{"compound": "cubic Y2O3", "space_group": "Ia-3", "system": "F migration by the interstitial mechanism, path: the lowest for long-range travel, charge -1", "method": "HSE06", "remark": "not checked against measurements", "migration barrier [eV]": 1.89}